Computed values

HSE06 hybrid DFT run on CaSrTi2O6 in Amm2 finished: calculated band-gap energy = 3.63 eV
HSEsol run on Pb3ZrTi2O9 in P4/mmm finished: calculated band-gap energy = 2.87 eV
DFT (PBEsol) run on Sn3Si5 in Cm, constrained to the Ge3Si5 lattice finished: calculated band-gap energy = 0.00 eV
PBE0@PBE run on MgCdZn2S4 in P3m1, -3% uniaxial strain along [0001], other dimensions held finished: calculated band-gap energy = 3.45 eV
PW91 run on GeSi2O6 in C2 finished: calculated band-gap energy = 4.84 eV
DFT-LDA run on Na2GaBC2 in P-6m2 finished: calculated band-gap energy = 0.00 eV
r2SCAN meta-GGA run on rock-salt TiN, under biaxial strain of +2% in the (110) plane, other dimensions fixed finished: calculated band-gap energy = 0.00 eV; vs observed: unstrained TiN (rock-salt (B1), Fm-3m): band gap = 0 eV (a metal, no gap)
DFT (PBEsol) run on RhPtCuAl in F-43m finished: calculated band-gap energy = 0.00 eV